Calculated properties

## Au2Ag3Cu2 [Cmmm]
r2SCAN+SOC results
remark: doubtful: it includes the strain energy of another functional's geometry
ΔEf: -0.02 eV/atom

## Ba3HfSn2O9 [P-3m1], Bi substituting for Sn, 25% Bi
PBEsol results
calculated maximum bandgap in the neighbourhood of the Fermi energy: 1.057 eV
calculated gap between the highest occupied and lowest unoccupied levels: 0.000 eV

## SnZnBa₂ [P2₁/m], Al atom occupying a Sn lattice site, 1/8 substitution
r2SCAN+SOC results
remark: doubtful: it includes the strain energy of another functional's geometry
substitution energy E_sub: 1.60 eV

## Pt6PbAl [P4/mmm]
r2SCAN results
R(589 nm): 62.02 %
real refractive index (589 nm): 4.550
extinction coefficient at 589 nm: 4.138
real refractive index (193 nm): 1.715
extinction coefficient at 193 nm: 1.942